| formula | space group | method | enthalpy of mixing ΔH_mix from the P-3m1 end members Mg3Sb2 and Mg3Bi2 [meV per atom] |
|---|---|---|---|
| BiMg3Sb | C2/m, #12 | PET-OMAD-S (machine-learned potential) | 3.999 |